Formula  Space group  System  Method  Theoretical band-gap energy [eV]
(0001)-oriented Mg2PtSn surface  No. 194  4.2 Å thick film  mTASK  0.00
Rb2PdO2  No. 71  -  HSE12s  3.52